First-principles data

| Formula | Symmetry | System | Theory | Remark | Formation energy with the Fermi level at midgap [eV] |
|---|---|---|---|---|---|
| B6Ba2MgO12 | #148 | vacancy on the B sublattice, in the growth that favours it most | r²SCAN with HSE06 band edges | - | 2.92 |
| FeSi-type RuSi | P213 | Sb on Si's site, in the growth that favours it most | r²SCAN with HSE06 band edges | further charges may be stable | 1.50 |
| GeO6SbSc | #102 | Si-for-Sb substitution, in the growth that favours it most | r²SCAN with HSE06 band edges | further charges may be stable | 2.28 |
| CaO6TeTi | #149 | N-for-O substitution, in the growth that favours it most | r²SCAN with HSE06 band edges | - | 4.56 |
| MoO3-II | - | F-for-O substitution, site 2e at 0.6 0.25 0.18, in equilibrium with the phases into which the crystal would decompose | r²SCAN+rVV10 with HSE06 band edges | further charges may be stable | -0.44 |
| CaO5Ti2 | #55 | O interstitial, in the growth that favours it most | r²SCAN with HSE06 band edges | further charges may be stable | 2.18 |
| HP2-S2Si | - | S-on-Si antisite defect, site 4e at 0.2 0.13 0.66, in the growth that favours it most | r²SCAN with HSE06 band edges | - | 2.28 |
| monoclinic O2Zr | - | O interstitial, in the growth that favours it most | r²SCAN with HSE06 band edges | - | 2.17 |
| O2RbSm | #166 | C-for-O substitution, in the growth that favours it most | r²SCAN with HSE06 band edges | further charges may be stable | 4.68 |
| orpiment (As2S3) | - | Cl-for-S substitution, site 4e at 0.06 0.71 0.12, in the growth that favours it most | r²SCAN+rVV10 with HSE06 band edges | - | 0.97 |
| AsGa4P3 | #215 | H at an interstitial site, in the growth that favours it most | r²SCAN with HSE06 band edges | - | 2.16 |
| Cu2HgIn2S5 | Cm | N on S's site, site 2a at 0.29 0 0.53, in the growth that favours it most | r²SCAN with HSE06 band edges | - | 3.01 |